Relaxed structures from a DFT study of the reaction Ta-N-H* + Si2Cl6 → Ta-N-Si(SiCl3)Cl2* + HCl (next cycle's ligand exchange; following N-H* + TaCl5 → N-TaCl4* + HCl and then N-TaCl4* + NH3 → N-TaCl3(NH2)* + HCl and then N-TaCl3(NH2)* + NH3 → N-TaCl2(NH2)2* + HCl and then N-TaCl2(NH2)2* + NH3 → N-TaCl(NH2)3* + HCl and then N-TaCl(NH2)3* + NH3 → N-Ta(NH2)4* + HCl; the grafted Ta is bonded to one NH of the surface; SiCl3 = trichlorosilyl) on β-Si3N4(0001) with 6.0 NH2 and 6.0 NH per nm²

They can include metastable forms, forms that only their symmetry keeps from distorting, and reference structures, such as a clean host or a free molecule. Many lattices were held, and may come from another functional. Learned potentials proposed many of the starting structures, and made any amorphous part.

A slab (5 Cl, 51 H, 73 N, 47 Si and 1 Ta atoms), relaxed in r2SCAN+rVV10 with the first 60 atoms held:
177
Lattice="13.1581 0 0 -6.5791 11.3953 0 0 0 27.5" pbc="T T F"
H 10.907 0.976 6
H 6.859 1.361 6
H 1.971 1.461 6
H 4.328 4.775 6
H 0.28 5.159 6
H 8.55 5.26 6
H -2.251 8.573 6
H 6.859 8.958 6
H 1.971 9.058 6
H 4.546 1.866 6.36
H -0.657 2.727 6.36
H 9.268 3.005 6.359
H -2.033 5.664 6.36
H 5.922 6.525 6.36
H 2.69 6.803 6.359
H 4.546 9.463 6.36
H -0.657 10.323 6.36
H -3.89 10.602 6.359
N 8.772 0 7.197
Si 10.487 0.212 7.197
Si 7.731 1.378 7.197
Si 1.52 2.207 7.197
N -0.203 2.392 7.197
N 4.609 2.426 7.197
N 8.752 2.779 7.197
N 2.193 3.798 7.197
Si 3.908 4.011 7.197
Si 1.152 5.177 7.197
Si 8.099 6.006 7.197
N -1.97 6.225 7.197
N 6.376 6.19 7.197
N 2.173 6.577 7.197
N -4.386 7.597 7.197
Si -2.672 7.809 7.197
Si 7.731 8.975 7.197
Si 1.52 9.804 7.197
N -0.203 9.989 7.197
N 4.609 10.023 7.197
N -4.406 10.375 7.197
N 4.386 0 8.649
N 10.985 1.02 8.649
N 1.97 1.372 8.649
N 6.782 1.406 8.649
Si 5.059 1.591 8.649
Si -1.152 2.42 8.649
Si 9.251 3.586 8.649
N -2.193 3.798 8.649
N 4.406 4.818 8.649
N 0.203 5.205 8.649
N 8.549 5.171 8.649
Si -1.52 5.39 8.649
Si 5.427 6.218 8.649
Si 2.672 7.384 8.649
N 4.386 7.597 8.649
N -2.173 8.617 8.649
N 1.97 8.969 8.649
N 6.782 9.003 8.649
Si 5.059 9.188 8.649
Si -1.152 10.017 8.649
Si -3.908 11.183 8.649
N 8.771 -0.001 10.129
Si 10.492 0.202 10.102
Si 7.738 1.391 10.102
Si 1.505 2.208 10.103
N -0.219 2.392 10.095
N 4.617 2.414 10.096
N 8.76 2.792 10.095
N 2.192 3.799 10.13
Si 3.913 3.998 10.101
Si 1.157 5.188 10.102
Si 8.086 6.007 10.102
N -1.962 6.211 10.094
N 6.361 6.191 10.095
N 2.182 6.589 10.095
N -4.385 7.598 10.129
Si -2.664 7.797 10.101
Si 7.74 8.987 10.1
Si 1.505 9.806 10.098
N -0.219 9.988 10.093
N 4.615 10.009 10.095
N -4.399 10.391 10.096
N 4.386 0.003 11.647
N 10.99 1.002 11.554
N 1.953 1.379 11.558
N 6.796 1.421 11.556
Si 5.078 1.59 11.559
Si -1.163 2.407 11.558
Si 9.245 3.602 11.558
N 10.964 3.797 11.646
N 4.409 4.803 11.554
N 0.214 5.223 11.557
N 8.532 5.176 11.555
Si -1.508 5.384 11.555
Si 5.421 6.205 11.557
Si 2.672 7.398 11.552
N -2.168 8.601 11.554
N 1.953 8.97 11.552
N 6.794 9.015 11.553
Si 5.076 9.184 11.554
Si -1.167 10.007 11.552
Si -3.912 11.202 11.557
N 4.389 7.596 11.654
N -0.158 2.418 12.938
N 4.571 2.457 12.942
N 8.749 2.73 12.941
N -2.022 6.249 12.934
N 6.427 6.218 12.938
N 2.185 6.523 12.947
N -0.157 10.026 12.929
N 4.563 10.057 12.932
N -4.403 10.323 12.938
Si 10.482 0.239 13.026
Si 7.721 1.369 13.023
Si 1.536 2.21 13.023
Si 3.898 4.024 13.016
Si 1.138 5.158 13.021
Si 8.123 6.005 13.024
Si -2.684 7.822 13.015
Si 7.726 8.96 13.012
Si 1.536 9.831 12.996
N 8.775 0.005 13.168
N 2.194 3.801 13.176
N -4.387 7.6 13.177
H 4.16 1.825 13.631
H 9.503 2.683 13.629
H -0.509 3.072 13.638
H -2.444 5.618 13.618
H 2.981 6.399 13.581
H 6.083 6.881 13.632
H -3.651 10.288 13.628
H -0.497 10.715 13.603
H 4.256 9.433 13.672
H 1.764 7.916 14.198
N 10.894 1.126 14.437
N 6.729 1.268 14.431
N 2.102 1.385 14.431
N 4.324 4.954 14.409
N 0.144 5.106 14.429
N 8.694 5.182 14.425
N -2.211 8.71 14.423
N 1.937 8.915 14.424
N 6.731 8.922 14.44
H -0.536 5.849 14.533
H -1.21 8.81 14.538
H 1.778 0.439 14.581
H 11.868 1.315 14.623
H 6.082 2.022 14.618
H 8.383 4.231 14.574
H 5.305 5.147 14.561
H 6.158 9.75 14.57
H 10.403 0.795 15.264
H 7.22 0.969 15.265
H 2.04 1.929 15.282
H 3.868 4.674 15.268
H 0.659 4.973 15.291
H 8.647 5.723 15.279
H -2.627 8.354 15.276
H 7.322 8.798 15.256
H 4.56 8.263 15.734
H -0.425 10.148 15.923
Ta 2.109 9.259 16.325
N 4.149 8.714 16.552
N 0.249 9.931 16.649
N 2.75 11.072 16.958
Cl 6.208 5.509 17.227
Cl 8.675 7.705 17.216
H 8.699 0.376 17.327
H 3.693 11.273 17.267
N 1.718 7.641 17.421
H -0.135 10.225 17.54
Cl 6.385 10.697 17.561
H 0.801 7.43 17.787
Si 5.259 8.962 17.775
H 2.43 7.082 17.868
Si 6.857 7.257 18.077
Cl 4.314 9.127 19.586
Cl 7.219 6.901 20.05

A slab (5 Cl, 51 H, 73 N, 47 Si and 1 Ta atoms), relaxed in r2SCAN+rVV10 with the first 60 atoms held:
177
Lattice="13.1581 0 0 -6.5791 11.3953 0 0 0 27.5" pbc="T T F"
H 10.907 0.976 6
H 6.859 1.361 6
H 1.971 1.461 6
H 4.328 4.775 6
H 0.28 5.159 6
H 8.55 5.26 6
H -2.251 8.573 6
H 6.859 8.958 6
H 1.971 9.058 6
H 4.546 1.866 6.36
H -0.657 2.727 6.36
H 9.268 3.005 6.359
H -2.033 5.664 6.36
H 5.922 6.525 6.36
H 2.69 6.803 6.359
H 4.546 9.463 6.36
H -0.657 10.323 6.36
H -3.89 10.602 6.359
N 8.772 0 7.197
Si 10.487 0.212 7.197
Si 7.731 1.378 7.197
Si 1.52 2.207 7.197
N -0.203 2.392 7.197
N 4.609 2.426 7.197
N 8.752 2.779 7.197
N 2.193 3.798 7.197
Si 3.908 4.011 7.197
Si 1.152 5.177 7.197
Si 8.099 6.006 7.197
N -1.97 6.225 7.197
N 6.376 6.19 7.197
N 2.173 6.577 7.197
N -4.386 7.597 7.197
Si -2.672 7.809 7.197
Si 7.731 8.975 7.197
Si 1.52 9.804 7.197
N -0.203 9.989 7.197
N 4.609 10.023 7.197
N -4.406 10.375 7.197
N 4.386 0 8.649
N 10.985 1.02 8.649
N 1.97 1.372 8.649
N 6.782 1.406 8.649
Si 5.059 1.591 8.649
Si -1.152 2.42 8.649
Si 9.251 3.586 8.649
N -2.193 3.798 8.649
N 4.406 4.818 8.649
N 0.203 5.205 8.649
N 8.549 5.171 8.649
Si -1.52 5.39 8.649
Si 5.427 6.218 8.649
Si 2.672 7.384 8.649
N 4.386 7.597 8.649
N -2.173 8.617 8.649
N 1.97 8.969 8.649
N 6.782 9.003 8.649
Si 5.059 9.188 8.649
Si -1.152 10.017 8.649
Si -3.908 11.183 8.649
N 8.771 -0.001 10.13
Si 10.492 0.202 10.103
Si 7.738 1.391 10.103
Si 1.505 2.207 10.103
N -0.22 2.391 10.095
N 4.617 2.413 10.095
N 8.761 2.792 10.095
N 2.192 3.798 10.13
Si 3.913 3.997 10.1
Si 1.157 5.187 10.102
Si 8.087 6.007 10.101
N -1.962 6.213 10.093
N 6.361 6.191 10.094
N 2.182 6.589 10.094
N -4.386 7.598 10.13
Si -2.665 7.798 10.101
Si 7.739 8.988 10.101
Si 1.505 9.805 10.098
N -0.22 9.988 10.095
N 4.616 10.01 10.094
N -4.399 10.391 10.097
N 10.99 1.003 11.556
N 1.951 1.378 11.558
N 6.797 1.421 11.557
Si 5.078 1.59 11.56
Si -1.163 2.408 11.558
Si 9.246 3.601 11.558
N -2.193 3.798 11.646
N 4.407 4.805 11.55
N 0.214 5.225 11.556
N 8.534 5.176 11.554
Si -1.507 5.386 11.555
Si 5.42 6.203 11.555
Si 2.672 7.397 11.55
N -2.17 8.602 11.556
N 1.95 8.969 11.552
N 6.794 9.016 11.554
Si 5.076 9.183 11.551
Si -1.168 10.008 11.554
Si -3.914 11.201 11.56
N 4.384 0.003 11.65
N 4.389 7.595 11.651
N -0.157 2.423 12.938
N 4.571 2.461 12.939
N 8.751 2.728 12.94
N 6.427 6.212 12.935
N -2.021 6.252 12.934
N 2.188 6.521 12.945
N -0.159 10.026 12.934
N 4.553 10.054 12.926
N -4.41 10.324 12.943
Si 10.478 0.238 13.026
Si 7.719 1.37 13.028
Si 1.537 2.212 13.022
Si 3.897 4.027 13.013
Si 1.139 5.159 13.02
Si 8.123 6.004 13.02
Si -2.687 7.824 13.017
Si 7.719 8.96 13.018
Si 1.534 9.829 12.998
N 8.772 0.004 13.175
N 2.193 3.803 13.171
N 8.767 7.6 13.181
H 4.171 1.83 13.634
H 9.503 2.68 13.631
H -0.502 3.089 13.631
H -2.437 5.62 13.62
H 2.983 6.396 13.58
H 6.079 6.876 13.626
H -3.658 10.288 13.632
H -0.497 10.72 13.603
H 4.233 9.422 13.653
H 1.773 7.903 14.178
N 10.909 1.118 14.438
N 6.727 1.282 14.43
N 2.105 1.39 14.43
N 4.322 4.955 14.408
N 0.146 5.107 14.43
N 8.699 5.181 14.421
N -2.218 8.712 14.429
N 1.943 8.9 14.415
N 6.703 8.903 14.426
H -0.522 5.859 14.543
H -1.218 8.828 14.536
H 1.788 0.442 14.582
H 11.888 1.335 14.568
H 6.088 2.035 14.64
H 8.393 4.228 14.566
H 5.308 5.117 14.564
H 6.132 9.726 14.584
H 10.498 0.721 15.281
H 7.159 0.888 15.257
H 2.059 1.935 15.281
H 3.873 4.642 15.261
H 0.668 4.97 15.288
H 8.64 5.718 15.277
H -2.628 8.35 15.282
H 7.214 8.679 15.273
H 4.576 8.167 15.717
H -0.367 10.171 15.997
Ta 2.14 9.186 16.322
N 4.054 8.305 16.585
N 0.428 10.185 16.627
N 3.028 10.871 17
Cl 6.534 4.698 17.078
H 9.099 0.315 17.244
N 1.446 7.623 17.344
H 3.935 10.873 17.448
H 0.163 10.684 17.468
H 1.995 6.823 17.628
H 0.539 7.609 17.787
Si 4.928 7.851 17.936
Cl 6.896 8.508 17.923
Cl 3.367 4.576 18.01
Si 5.157 5.551 18.334
Cl 4.06 8.568 19.647
Cl 5.736 5.157 20.248

A slab (5 Cl, 51 H, 73 N, 47 Si and 1 Ta atoms), relaxed in r2SCAN+rVV10 with the first 60 atoms held:
177
Lattice="13.1581 0 0 -6.5791 11.3953 0 0 0 27.5" pbc="T T F"
H 10.907 0.976 6
H 6.859 1.361 6
H 1.971 1.461 6
H 4.328 4.775 6
H 0.28 5.159 6
H 8.55 5.26 6
H -2.251 8.573 6
H 6.859 8.958 6
H 1.971 9.058 6
H 4.546 1.866 6.36
H -0.657 2.727 6.36
H 9.268 3.005 6.359
H -2.033 5.664 6.36
H 5.922 6.525 6.36
H 2.69 6.803 6.359
H 4.546 9.463 6.36
H -0.657 10.323 6.36
H -3.89 10.602 6.359
N 8.772 0 7.197
Si 10.487 0.212 7.197
Si 7.731 1.378 7.197
Si 1.52 2.207 7.197
N -0.203 2.392 7.197
N 4.609 2.426 7.197
N 8.752 2.779 7.197
N 2.193 3.798 7.197
Si 3.908 4.011 7.197
Si 1.152 5.177 7.197
Si 8.099 6.006 7.197
N -1.97 6.225 7.197
N 6.376 6.19 7.197
N 2.173 6.577 7.197
N -4.386 7.597 7.197
Si -2.672 7.809 7.197
Si 7.731 8.975 7.197
Si 1.52 9.804 7.197
N -0.203 9.989 7.197
N 4.609 10.023 7.197
N -4.406 10.375 7.197
N 4.386 0 8.649
N 10.985 1.02 8.649
N 1.97 1.372 8.649
N 6.782 1.406 8.649
Si 5.059 1.591 8.649
Si -1.152 2.42 8.649
Si 9.251 3.586 8.649
N -2.193 3.798 8.649
N 4.406 4.818 8.649
N 0.203 5.205 8.649
N 8.549 5.171 8.649
Si -1.52 5.39 8.649
Si 5.427 6.218 8.649
Si 2.672 7.384 8.649
N 4.386 7.597 8.649
N -2.173 8.617 8.649
N 1.97 8.969 8.649
N 6.782 9.003 8.649
Si 5.059 9.188 8.649
Si -1.152 10.017 8.649
Si -3.908 11.183 8.649
Si 10.493 0.2 10.1
Si 7.738 1.391 10.103
Si 1.506 2.208 10.102
N -0.219 2.394 10.093
N 4.617 2.412 10.094
N 8.761 2.791 10.096
N 2.193 3.799 10.13
Si 3.914 3.997 10.101
Si 1.158 5.189 10.1
Si 8.087 6.006 10.103
N -1.963 6.213 10.093
N 6.362 6.188 10.092
N 2.182 6.589 10.093
N -4.387 7.597 10.131
Si -2.666 7.799 10.103
Si 7.739 8.987 10.101
Si 1.504 9.802 10.105
N -0.22 9.989 10.096
N 4.615 10.009 10.093
N -4.401 10.391 10.094
N 2.193 11.393 10.142
Si 2.675 7.397 11.549
Si 5.076 9.175 11.548
N 4.381 0 11.643
N 10.996 1.003 11.553
N 1.945 1.377 11.559
N 6.794 1.421 11.557
Si 5.073 1.584 11.555
Si -1.163 2.418 11.553
Si 9.246 3.602 11.559
N -2.194 3.804 11.644
N 4.414 4.796 11.555
N 0.216 5.23 11.554
N 8.529 5.173 11.558
Si -1.506 5.392 11.556
Si 5.422 6.199 11.554
N 4.391 7.589 11.638
N -2.17 8.601 11.556
N 1.947 8.967 11.564
N 6.794 9.018 11.554
Si -1.168 10.006 11.557
Si -3.917 11.2 11.557
N 4.551 2.445 12.935
N -0.158 2.454 12.933
N 8.763 2.713 12.937
N 6.424 6.219 12.937
N -2.019 6.257 12.935
N 2.207 6.515 12.945
N -0.164 10.027 12.936
N 4.535 10.029 12.922
N -4.41 10.324 12.938
Si 10.48 0.219 13.005
Si 7.714 1.365 13.025
Si 1.535 2.215 13.022
Si 3.899 4.019 13.017
Si 1.145 5.163 13.015
Si 8.119 6.007 13.024
Si -2.681 7.83 13.025
Si 7.722 8.959 13.017
Si 1.523 9.807 13.026
N 2.195 3.804 13.174
N -4.388 7.598 13.179
N 2.192 11.394 13.205
H 4.128 1.814 13.618
H -0.479 3.157 13.605
H -2.425 5.623 13.625
H 3.011 6.371 13.565
H 6.081 6.896 13.619
H 4.17 9.396 13.63
H -3.653 10.281 13.622
H -0.519 10.677 13.638
H 9.491 2.702 13.652
H 1.925 7.902 14.157
H 11.959 1.397 14.346
N 11 1.069 14.417
N 6.694 1.307 14.416
N 2.081 1.383 14.431
N 4.338 4.937 14.412
N 0.136 5.111 14.413
N 8.682 5.176 14.426
N -2.265 8.728 14.436
N 1.986 8.903 14.432
N 6.712 8.895 14.42
H 6.021 2.058 14.496
H -0.511 5.885 14.507
H 1.762 0.431 14.554
H 8.371 4.23 14.593
H 5.317 5.147 14.551
H 6.084 9.675 14.565
H -1.301 8.931 14.666
H 10.927 0.46 15.225
H 7.183 1.174 15.293
H 1.967 1.911 15.288
H 3.891 4.652 15.274
H 0.672 5.014 15.268
H 8.687 5.717 15.28
H -2.782 8.468 15.265
H 7.207 8.671 15.275
H 8.95 0.05 15.357
N 2.33 11.113 16.329
Ta 1.754 9.103 16.374
H -0.425 10.625 16.705
Cl -0.897 2.964 16.938
N 1.045 7.294 16.925
N -0.092 9.685 16.878
H 0.069 7.046 17.03
Cl 8.479 2.688 17.237
H 4.292 8.926 17.214
Cl 6.178 11.105 17.221
H 1.619 6.551 17.302
N 3.368 8.561 17.414
H -0.756 9.176 17.443
Si 9.309 0.817 17.531
Si 11.599 1.283 17.896
H 3.393 7.997 18.251
Cl 8.644 0.106 19.333
Cl 12 1.512 19.884

A slab (6 Cl, 52 H, 73 N, 47 Si and 1 Ta atoms), relaxed in r2SCAN+rVV10 with the first 60 atoms held:
179
Lattice="13.1581 0 0 -6.5791 11.3953 0 0 0 27.5" pbc="T T F"
H 10.907 0.976 6
H 6.859 1.361 6
H 1.971 1.461 6
H 4.328 4.775 6
H 0.28 5.159 6
H 8.55 5.26 6
H -2.251 8.573 6
H 6.859 8.958 6
H 1.971 9.058 6
H 4.546 1.866 6.36
H -0.657 2.727 6.36
H 9.268 3.005 6.359
H -2.033 5.664 6.36
H 5.922 6.525 6.36
H 2.69 6.803 6.359
H 4.546 9.463 6.36
H -0.657 10.323 6.36
H -3.89 10.602 6.359
N 8.772 0 7.197
Si 10.487 0.212 7.197
Si 7.731 1.378 7.197
Si 1.52 2.207 7.197
N -0.203 2.392 7.197
N 4.609 2.426 7.197
N 8.752 2.779 7.197
N 2.193 3.798 7.197
Si 3.908 4.011 7.197
Si 1.152 5.177 7.197
Si 8.099 6.006 7.197
N -1.97 6.225 7.197
N 6.376 6.19 7.197
N 2.173 6.577 7.197
N -4.386 7.597 7.197
Si -2.672 7.809 7.197
Si 7.731 8.975 7.197
Si 1.52 9.804 7.197
N -0.203 9.989 7.197
N 4.609 10.023 7.197
N -4.406 10.375 7.197
N 4.386 0 8.649
N 10.985 1.02 8.649
N 1.97 1.372 8.649
N 6.782 1.406 8.649
Si 5.059 1.591 8.649
Si -1.152 2.42 8.649
Si 9.251 3.586 8.649
N -2.193 3.798 8.649
N 4.406 4.818 8.649
N 0.203 5.205 8.649
N 8.549 5.171 8.649
Si -1.52 5.39 8.649
Si 5.427 6.218 8.649
Si 2.672 7.384 8.649
N 4.386 7.597 8.649
N -2.173 8.617 8.649
N 1.97 8.969 8.649
N 6.782 9.003 8.649
Si 5.059 9.188 8.649
Si -1.152 10.017 8.649
Si -3.908 11.183 8.649
Si 10.494 0.201 10.104
Si 7.738 1.391 10.103
Si 1.504 2.208 10.102
N -0.22 2.392 10.095
N 4.619 2.415 10.095
N 8.76 2.792 10.095
N 2.193 3.799 10.131
Si 3.914 3.999 10.102
Si 1.158 5.188 10.102
Si 8.086 6.006 10.101
N -1.962 6.212 10.092
N 6.361 6.19 10.095
N 2.184 6.588 10.093
N -4.386 7.598 10.131
Si -2.665 7.798 10.101
Si 7.738 8.988 10.103
Si 1.505 9.805 10.098
N -0.219 9.989 10.092
N 4.617 10.008 10.097
N -4.401 10.391 10.095
N 2.193 11.394 10.132
Si 2.675 7.398 11.549
Si -1.17 10.011 11.547
N 4.383 0.006 11.641
N 10.992 0.999 11.559
N 1.948 1.378 11.557
N 6.797 1.421 11.557
Si 5.078 1.591 11.557
Si -1.164 2.408 11.559
Si 9.245 3.601 11.559
N -2.194 3.798 11.645
N 4.411 4.802 11.556
N 0.215 5.223 11.555
N 8.531 5.175 11.554
Si -1.507 5.385 11.553
Si 5.423 6.202 11.559
N 4.392 7.593 11.65
N -2.169 8.603 11.553
N 1.948 8.967 11.552
N 6.797 9.017 11.56
Si 5.077 9.182 11.556
Si -3.914 11.203 11.555
N -0.158 2.429 12.939
N 4.57 2.454 12.941
N 8.755 2.722 12.939
N 6.428 6.212 12.945
N -2.02 6.253 12.931
N 2.192 6.515 12.94
N -0.163 10.04 12.923
N 4.552 10.044 12.934
N -4.398 10.324 12.937
Si 10.48 0.23 13.029
Si 7.723 1.364 13.024
Si 1.535 2.21 13.021
Si 3.898 4.021 13.017
Si 1.141 5.155 13.019
Si 8.126 6.006 13.021
Si -2.681 7.826 13.017
Si 7.727 8.966 13.023
Si 1.527 9.825 12.999
N 2.194 3.799 13.173
N -4.386 7.601 13.187
N 2.194 11.393 13.177
H 4.161 1.821 13.63
H 9.507 2.675 13.629
H -0.499 3.097 13.631
H -2.447 5.617 13.608
H 2.98 6.405 13.585
H 6.08 6.879 13.636
H -3.642 10.286 13.622
H -0.502 10.73 13.595
H 4.248 9.412 13.669
H 1.709 7.886 14.139
N 10.916 1.113 14.439
N 6.726 1.277 14.431
N 2.102 1.383 14.427
N 4.323 4.936 14.424
N 0.146 5.116 14.428
N 8.725 5.174 14.406
N -2.215 8.719 14.424
N 1.888 8.875 14.405
N 6.725 8.929 14.436
H 11.896 1.343 14.544
H -0.536 5.861 14.5
H -1.22 8.862 14.541
H 1.791 0.431 14.564
H 6.085 2.038 14.608
H 8.412 4.23 14.582
H 5.307 5.124 14.567
H 6.137 9.741 14.585
H 10.551 0.667 15.279
H 7.215 0.989 15.271
H 2.028 1.921 15.282
H 3.897 4.595 15.277
H 0.679 5.054 15.288
H 8.77 5.717 15.256
H -2.634 8.382 15.283
H 7.225 8.691 15.285
H -0.273 10.336 16.003
H 3.916 7.174 16.254
H 4.756 8.547 16.31
Ta 2.09 9.068 16.32
N 3.946 8.084 16.717
N 0.431 10.129 16.703
Cl 6.606 6.164 16.8
N 3.173 10.672 16.897
H 9.306 0.148 17.155
N 1.387 7.408 17.182
H 4.077 10.61 17.347
H 0.412 7.3 17.424
H 0.14 10.539 17.583
H 1.954 6.755 17.703
Cl 3.748 5.052 18.152
Cl 6.184 9.695 18.372
Si 5.467 6.117 18.496
Si 5.169 8.242 19.413
Cl 6.521 4.966 19.824
Cl 3.263 8.757 19.886
Cl 6.15 8.199 21.221

A slab (6 Cl, 52 H, 73 N, 47 Si and 1 Ta atoms), relaxed in r2SCAN+rVV10 with the first 60 atoms held:
179
Lattice="13.1581 0 0 -6.5791 11.3953 0 0 0 27.5" pbc="T T F"
H 10.907 0.976 6
H 6.859 1.361 6
H 1.971 1.461 6
H 4.328 4.775 6
H 0.28 5.159 6
H 8.55 5.26 6
H -2.251 8.573 6
H 6.859 8.958 6
H 1.971 9.058 6
H 4.546 1.866 6.36
H -0.657 2.727 6.36
H 9.268 3.005 6.359
H -2.033 5.664 6.36
H 5.922 6.525 6.36
H 2.69 6.803 6.359
H 4.546 9.463 6.36
H -0.657 10.323 6.36
H -3.89 10.602 6.359
N 8.772 0 7.197
Si 10.487 0.212 7.197
Si 7.731 1.378 7.197
Si 1.52 2.207 7.197
N -0.203 2.392 7.197
N 4.609 2.426 7.197
N 8.752 2.779 7.197
N 2.193 3.798 7.197
Si 3.908 4.011 7.197
Si 1.152 5.177 7.197
Si 8.099 6.006 7.197
N -1.97 6.225 7.197
N 6.376 6.19 7.197
N 2.173 6.577 7.197
N -4.386 7.597 7.197
Si -2.672 7.809 7.197
Si 7.731 8.975 7.197
Si 1.52 9.804 7.197
N -0.203 9.989 7.197
N 4.609 10.023 7.197
N -4.406 10.375 7.197
N 4.386 0 8.649
N 10.985 1.02 8.649
N 1.97 1.372 8.649
N 6.782 1.406 8.649
Si 5.059 1.591 8.649
Si -1.152 2.42 8.649
Si 9.251 3.586 8.649
N -2.193 3.798 8.649
N 4.406 4.818 8.649
N 0.203 5.205 8.649
N 8.549 5.171 8.649
Si -1.52 5.39 8.649
Si 5.427 6.218 8.649
Si 2.672 7.384 8.649
N 4.386 7.597 8.649
N -2.173 8.617 8.649
N 1.97 8.969 8.649
N 6.782 9.003 8.649
Si 5.059 9.188 8.649
Si -1.152 10.017 8.649
Si -3.908 11.183 8.649
N 8.77 -0.001 10.136
Si 10.492 0.203 10.104
Si 7.737 1.392 10.104
Si 1.505 2.207 10.103
N -0.219 2.391 10.095
N 4.619 2.414 10.097
N 8.76 2.791 10.096
N 2.191 3.799 10.13
Si 3.913 3.998 10.101
Si 1.157 5.187 10.102
Si 8.087 6.006 10.103
N -1.961 6.212 10.095
N 6.362 6.189 10.092
N 2.181 6.589 10.094
N -4.384 7.597 10.128
Si -2.664 7.797 10.102
Si 7.742 8.987 10.097
Si 1.504 9.805 10.098
N -0.22 9.988 10.096
N 4.612 10.011 10.092
N -4.397 10.39 10.095
Si 2.674 7.397 11.548
N 6.794 9.014 11.542
Si 5.077 9.182 11.546
N 10.988 1.004 11.559
N 1.954 1.38 11.557
N 6.796 1.421 11.561
Si 5.076 1.591 11.562
Si -1.161 2.409 11.559
Si 9.247 3.601 11.559
N -2.192 3.798 11.647
N 4.408 4.805 11.552
N 0.215 5.227 11.558
N 8.53 5.172 11.557
Si -1.508 5.387 11.558
Si 5.421 6.204 11.553
N 4.389 7.595 11.646
N -2.169 8.6 11.557
N 1.95 8.968 11.554
Si -1.169 10.005 11.556
Si -3.913 11.201 11.558
N 4.386 0.003 11.652
N -0.153 2.423 12.938
N 4.573 2.46 12.946
N 8.759 2.723 12.942
N 6.424 6.221 12.932
N -2.022 6.252 12.938
N 2.188 6.526 12.95
N -0.155 10.027 12.934
N 4.551 10.053 12.916
N -4.411 10.32 12.934
Si 10.484 0.235 13.03
Si 7.722 1.369 13.027
Si 1.541 2.212 13.023
Si 3.903 4.03 13.02
Si 1.139 5.157 13.022
Si 8.117 6.001 13.025
Si -2.692 7.822 13.019
Si 7.719 8.956 13.004
Si 1.538 9.832 12.995
N 8.776 0.004 13.189
N 2.198 3.805 13.173
N 8.763 7.596 13.169
H 4.147 1.83 13.629
H 9.509 2.685 13.634
H -0.501 3.082 13.636
H -2.442 5.622 13.626
H 2.997 6.377 13.565
H 6.072 6.878 13.627
H -3.663 10.284 13.628
H -0.498 10.717 13.604
H 4.316 9.423 13.675
H 1.775 7.878 14.113
N 10.927 1.101 14.447
N 6.724 1.282 14.435
N 2.114 1.386 14.423
N 4.329 4.969 14.409
N 0.147 5.103 14.429
N 8.675 5.179 14.432
N -2.24 8.714 14.43
N 1.919 8.873 14.411
N 6.694 8.927 14.401
H -0.536 5.84 14.544
H 1.807 0.434 14.567
H 11.906 1.315 14.581
H 6.068 2.036 14.589
H 8.368 4.224 14.558
H 5.314 5.135 14.573
H -1.244 8.79 14.592
H 6.262 9.828 14.578
H 7.204 8.646 15.234
H 10.52 0.706 15.291
H 7.234 1.06 15.282
H 2.057 1.915 15.284
H 3.884 4.686 15.275
H 0.659 4.947 15.289
H 8.556 5.707 15.29
H -2.716 8.415 15.274
H 4.163 7.432 15.871
H -0.425 10.206 15.875
H 4.777 8.928 15.98
Ta 1.989 9.096 16.321
N 4.203 8.251 16.489
N 0.221 9.906 16.598
N 2.968 10.713 16.96
Cl -5.922 10.788 17.076
H 9.036 0.166 17.176
N 1.64 7.386 17.227
Cl 7.096 7.04 17.342
H 0.699 7.107 17.477
H -0.149 10.177 17.503
H 3.834 10.737 17.487
H 2.319 6.753 17.641
Cl 4.414 5.635 17.74
Si 5.14 7.717 17.95
Si 6.264 9.757 18.615
Cl 5.125 11.247 19.502
Cl 4.132 7.851 19.802
Cl 7.703 9.298 20.001
